Computed values

Fm-3m GeTe(110) on R-3c AlF3(10-14) was studied in r2SCAN+rVV10 with HSE06 band edges, where its valence offset (film less substrate) equals 7.81 eV and its conduction offset (film less substrate) equals -2.65 eV.